Calculated properties

ordered Al0.5Ga1.5O3 (Pc, #7) / HSE06 / energy of mixing from Ga2O3 and Al2O3 in the Pbcn structure 3.175 meV/atom